DFT results

Task: estimate the r²SCAN+rVV10 result for the reaction B-O + HF → B-F + H-O of one molecule with one B-O bond in borophosphosilicate glass with three B and two P to 14 Si (modelled as Si28B6P4O75) (at one 1.36 Å bond picked for a low transition state, with the attacked B bonded to 3 O, and the leaving O to 1 B and 1 Si at an angle of 139° to the bond) (remark: this method missed its lab check on reaction energies; the glass is a bond-switching model; the attacked bond doesn't fully break).
Answer: reaction free energy (25 °C, 1 bar of each gas) 0.18 eV, reaction free energy (400 °C, 1 bar of each gas) 0.75 eV and reaction free energy (900 °C, 1 bar of each gas) 1.47 eV

Q: What does r²SCAN+rVV10 give for the reaction Si-H + CH3OH → Si-OCH3 + H2 of one molecule with one Si-H bond in amorphous SiCN:H with a hydrogen content of 39 at.% (simulation cell Si₃₆N₂₂C₂₈H₅₄) (at one 1.49 Å Si–H bond selected for a low transition-state energy, attacked Si coordinated by 1 H, 2 N and 1 C, leaving H by 1 Si) (remark: this method missed its lab check on reaction energies; the glass is a bond-switching model)?
A: The ΔrG at 25 °C and gas partial pressures of 1 bar each, with the by-product released as a gas is -1.08 eV, the ΔrG at 400 °C and gas partial pressures of 1 bar each, with the by-product released as a gas is -0.89 eV and the ΔrG at 900 °C and gas partial pressures of 1 bar each, with the by-product released as a gas is -0.68 eV.

Task: estimate the r²SCAN+rVV10 result for the reaction Hf-O + H2O → Hf-OH + H-O of one molecule with one Hf-O bond in a-HfSiO₄ (at one typical 1.98 Å bond of the attacked HfO6 unit, leaving O attached to 1 Si and 1 Hf, its other bond at 134° to this one) (remark: this method missed its lab check on reaction energies; a learned potential made the glass; other bonds change too; the search is unsure in glasses with a metal; the attacked bond doesn't fully break).
Answer: reaction free energy (25 °C, 1 bar of each gas) 0.52 eV, reaction free energy (400 °C, 1 bar of each gas) 1.15 eV and reaction free energy (900 °C, 1 bar of each gas) 1.95 eV

Q: What does r²SCAN+rVV10 give for the reaction In-O + HF → In-F + H-O of one molecule with one In-O bond in a-In₂O₃ (one scissile bond of 2.24 Å picked for a low-energy TS, attacked In centre bearing 5 O, departing O bearing 4 In at 97°, 101° and 135° to the scissile bond) (remark: this method missed its lab check on reaction energies; a learned potential made the glass; other bonds change too; the search is unsure in glasses with a metal; the molecule falls apart with no barrier)?
A: The reaction free energy (25 °C, 1 bar of each gas) is -0.24 eV, the reaction free energy (400 °C, 1 bar of each gas) is 0.36 eV and the reaction free energy (900 °C, 1 bar of each gas) is 1.13 eV.

Task: estimate the r²SCAN+rVV10 result for the reaction Si-O + HF → Si-F + H-O of one molecule with one Si-O bond in organosilica glass (SiCOH) with Si:CH3 = 3:1 (model composition Si₃₀C₁₀O₅₅H₃₀) (one 1.63 Å bond chosen for a low-energy final state, first coordination shell 3 O + 1 C around the attacked Si and 2 Si around the leaving O, whose bond angle is 151°) (remark: this method missed its lab check on reaction energies; the glass is a bond-switching model).
Answer: reaction free energy (25 °C, 1 bar of each gas) -0.47 eV, reaction free energy (400 °C, 1 bar of each gas) 0.09 eV and reaction free energy (900 °C, 1 bar of each gas) 0.79 eV

Task: estimate the r²SCAN+rVV10 result for the reaction Al-N + HF → Al-F + H-N of one molecule with one Al-N bond in a-AlN (for one 1.9 Å bond chosen as representative, with 4 N around the Al under attack and 4 Al around the leaving N, at 112°, 116° and 121° to the bond) (remark: this method missed its lab check on reaction energies; a learned potential made the glass; other bonds change too; the search is unsure in glasses with a metal; the molecule falls apart with no barrier; the attacked bond doesn't fully break).
Answer: reaction free energy (25 °C, 1 bar of each gas) 0.75 eV, reaction free energy (400 °C, 1 bar of each gas) 1.33 eV and reaction free energy (900 °C, 1 bar of each gas) 2.09 eV

Q: What does r²SCAN+rVV10 give for the reaction Si-C + H2O → Si-OH + H-C of one molecule with one Si-C bond in hydrogenated amorphous silicon carbide (SiC:H) with 42% H (modelled as Si40C44H60) (at one 1.86 Å bond picked as typical, with the attacked Si bonded to 1 H and 3 C, and the leaving C to 4 Si at angles of 95°, 104° and 109° to the bond) (remark: this method missed its lab check on reaction energies; the glass is a bond-switching model)?
A: The reaction free energy (25 °C, 1 bar of each gas) is 1.07 eV, the reaction free energy (400 °C, 1 bar of each gas) is 1.67 eV and the reaction free energy (900 °C, 1 bar of each gas) is 2.44 eV.

Task: estimate the r²SCAN+rVV10 result for the reaction Si-Si + HF → Si-F + H-Si of one molecule with one Si-Si bond in SiN:H (Si-rich, amorphous, H content 13 at.%, model Si₅₂N₅₆H₁₆) (at one representative 2.34 Å bond, attacked Si coordinated to 3 N and 1 Si, leaving Si coordinated to 3 N and 1 Si at 94°, 101° and 129° to that bond) (remark: this method missed its lab check on reaction energies; the glass is a bond-switching model; other bonds change too).
Answer: reaction free energy (25 °C, 1 bar of each gas) -0.05 eV, reaction free energy (400 °C, 1 bar of each gas) 0.57 eV and reaction free energy (900 °C, 1 bar of each gas) 1.39 eV